Simulation summary

| Crystal | Symmetry | System | Method | Remark | Result |
|---|---|---|---|---|---|
| CaAg$_2$In$_2$ | Fmmm | Zr$_{Ca}$ center, site fraction 1/6 | r²SCAN | - | density of states within about 0.4 eV of the Fermi level 0.404 states/eV per atom |
| LuHCl | - | neutral V$_{H}$ center in a sheet, simulation box of 24 atoms | optB88-vdW | doubtful | work function 3.85 eV |
| BaCu2Ga5 | Immm | - | HSE | - | density of states within about 0.4 eV of the Fermi level 0.273 states/eV per atom |
| TiTaAlN | P-6m2 | (11-20) surface, 7.5 Å film | r²SCAN | - | density of states within about 0.2 eV of the Fermi level 0.615 states/eV per atom |
| V$_4$Cr$_3$ | Cm | - | SevenNet-l3i5 (machine-learned potential) | - | bulk modulus 219 GPa |
| WRuCu2Al6 | C2 | Ni substituting for Cu (14-fold site), 1 in 6 | r²SCAN | - | lattice constant a 4.266 Å; lattice constant b 15.15 Å; lattice constant c 4.310 Å; mean distance from the doped site to its 14 nearest neighbours 2.790 Å; change in volume per atom -0.434 % |
| NaCu$_3$ZrTe$_2$S$_2$ | Cmm2 | - | SevenNet-l3i5 (machine-learned potential) | - | bulk modulus 39 GPa |
| La3Y3ScSe8 | R-3m | neutral Y vacancy, 30-atom cell | AM05 | - | density of states within about 0.4 eV of the Fermi level 0.429 states/eV per atom |